Calculated properties

| Formula | Symmetry | System | Theory | Remark | Result |
|---|---|---|---|---|---|
| hexagonal Hf3Zr3GeSi2 | P-62m | - | DFT-r2SCAN | - | energy of formation -0.68 eV/atom |
| SO2 | Aea2 | - | SevenNet-0 (machine-learned potential) | doubtful: it includes the strain energy of another functional's geometry | energy of formation -1.09 eV/atom |
| monoclinic Cu2ZnGeS2Te2 | C2 | +1.2% equibiaxial strain in (001) | DFT-HSE06 | - | lattice constant a 12.77 Å; lattice constant b 5.740 Å; lattice constant c 5.608 Å; density 5.244 g/cm³; mean distance to the nearest neighbour 2.390 Å; shortest distance from Cu to its first shell of neighbours 2.337 Å |
| tetragonal Sr3Ge2O7 | I4/mmm | uniaxially strained by -3% along [110] | DFT-PBEsol | - | volume 11.9 Å³/atom |